bare Ru(0001) versus amorphous SiO2 with 4.1 OH per nm², initial uptake of MoCl5 after the inhibitor (dimethylamino)trimethylsilane (100 Pa; a layer with a one-molecule gap in each cell wherever it stays), precursor at 10 Pa; transition-state theory on r2SCAN+rVV10 (no better than guessing on published processes) (remark: this method missed its lab check on sticking probabilities; first steps on ideal surfaces, not a film's selectivity; one patch of a glass that a learned potential made; the slab has a lower form; this approach missed its lab check on selectivity; uptake on Ru(0001) may be too high); log10 of the uptake rate on Ru(0001) over that on SiO2 (250 °C) 6.2